Calculated properties

We ran transition-state theory on r²SCAN+rVV10 (no better than guessing on published processes) on the initial uptake of tetrakis(ethylmethylamido)hafnium with no inhibitor on bare TiC(100) surface versus an amorphous SiO2 surface with 4.1 OH per nm² (precursor pressure of 10 Pa) (remark: this method missed its lab check on sticking probabilities; first steps on ideal surfaces, not a film's selectivity; one patch of a glass that a learned potential made; the limits are for a further step that takes 1 s or no time; the slab has a lower form; this approach missed its lab check on selectivity; uptake on SiO2 may be too high; uptake on TiC(100) may be too high) and found that its lower limit of log10 of the uptake rate on TiC(100) over that on SiO2 (250 °C) is -2.8, its lower limit of log10 of the uptake rate on TiC(100) over that on SiO2 (350 °C) is -5.9, its upper limit of log10 of the uptake rate on TiC(100) over that on SiO2 (250 °C) is 0.0 and its upper limit of log10 of the uptake rate on TiC(100) over that on SiO2 (350 °C) is -0.1.